First-principles data

Task: estimate the DFT-r2SCAN result for Rb2AgC2O6 (C2/m).
Answer: mean Bader atomic volume of rubidium 25.8 Å^3, mean Bader atomic volume of silver 19.5 Å^3, mean Bader atomic volume of carbon 3.2 Å^3 and mean Bader atomic volume of oxygen 16.0 Å^3

Task: estimate the r²SCAN+rVV10 result for Y8Si3Te4S (R-3m).
Answer: real dielectric function ε1(633 nm) 5.5 and imaginary permittivity ε″ at 633 nm 10

Task: estimate the DFT-r2SCAN result for Pd3NiSb8 (R-3).
Answer: absorptive part of the interband relative permittivity at 0.5 eV 38, absorptive part of the interband relative permittivity at 0.75 eV 36, absorptive part of the interband relative permittivity at 1 eV 43, absorptive part of the interband relative permittivity at 1.25 eV 49, absorptive part of the interband relative permittivity at 1.5 eV 42 and absorptive part of the interband relative permittivity at 2 eV 38

Task: estimate the DFT-r2SCAN result for BeNa4F6 (Cc).
Answer: E_f -3.1 eV per atom